Calculated properties

Within r2SCAN, W3Ta4 in R-3m is found to have a density of electronic states g(E) within roughly 0.2 eV on either side of the Fermi level of 0.852 states/eV per atom.
Within PBEsol, Sr2ZrRuO6 in I4/m (-4.5% biaxial strain in the (001) plane, other dimensions held) (remark: doubtful: the average over energy may be far from the value at the Fermi level itself, and can even change the other way) is found to have a density of electronic states g(E) within roughly 0.2 eV on either side of the Fermi level of 0.266 states/eV per atom.
Within PBE+D3(BJ), CuIn in R-3m is found to have a density of electronic states g(E) within roughly 0.2 eV on either side of the Fermi level of 0.360 states/eV per atom, an average band velocity magnitude at EF of 12.05 10⁵ m/s and an energy per atom referenced to the P3m1 structure of -49.72 meV per atom.
Within WC, ZrTaSiN in R3m (on the lattice of ZrVSiN) is found to have a density of electronic states g(E) within roughly 0.2 eV on either side of the Fermi level of 0.521 states/eV per atom and an average band velocity magnitude at EF of 5.046 10⁵ m/s.